Simulation summary

V5MnRu4 (P4/mmm), (110) surface plane, d_slab = 8.3 Å; r2SCAN+rVV10; density of states within about 0.2 eV of the Fermi energy: 0.856 states/eV per atom